rev-vdW-DF2 run on gaseous Fe2(hmds)2(NHtBu)2, from the P21/c structure with 2 formula units per primitive unit cell, ordered representation of a disordered crystal (remark: the crystal's bond lengths may be wrong, to judge by measurements) finished: dipole moment = 0.00 D, ⟨Fe–N⟩ = 1.943 Å, mean bridged Fe–Fe separation = 2.448 Å
ωB97X-D3(BJ) run on gaseous Sn(CH3O)3Cl finished: dipole moment = 0.56 D
ωB97M-V without VV10//ωB97X-D3(BJ) run on gaseous Ti(MeCp)H3, name: trihydrido(methylcyclopentadienyl)titanium finished: dipole moment = 2.47 D
ωB97X-D3(BJ) run on gaseous WO(NH2)4 finished: dipole moment = 2.39 D
ωB97X-D3(BJ) run on gaseous WO(OH)4 finished: dipole moment = 3.22 D
ωB97X-D3(BJ) run on gaseous Si(NH2)3(OC(CH3)(CHC(O)(CH3))) finished: dipole moment = 2.13 D
rev-vdW-DF2 run on gaseous LiC11H28NOSi2, the monomer of Li2(hmds)2(C5H10O)2 (C5H10O has SMILES C1CCOCC1), from the crystal with space group P21/c, 4 formula units per primitive cell finished: dipole moment = 7.07 D